DFT results

Calculations on a vacancy of O next to a vacancy of O in theta-Al2O3 (C2/m) (charge -1, spin 1/2, on the O site with 3 Al at a mean 1.83 Å and the O site with 3 Al at a mean 1.79 Å, about C1 symmetry, nucleus: Al with 3 O at 1.81 to 1.91 Å, 2.93 Å from the atom with the most spin) with PBEsol on HSE06 geometries (remark: the isotropic part lacks core polarization) yield a ²⁷Al isotropic hyperfine coupling constant of 24.9 MHz and an axial part b of the aluminum-27 hyperfine interaction (A∥ = A_iso + 2b) of 12.7 MHz. Calculations on the Cr_Al defect in AlN (charge +1, spin 1, about C3v symmetry, nucleus: Al with 4 N at 1.88 to 1.93 Å, 3.13 Å from the atom with the most spin, mean of 6 alike) with PBEsol on HSE06 geometries (remark: the isotropic part lacks core polarization) yield a ²⁷Al isotropic hyperfine coupling constant of 9.14 MHz and an axial part b of the aluminum-27 hyperfine interaction (A∥ = A_iso + 2b) of 0.99 MHz.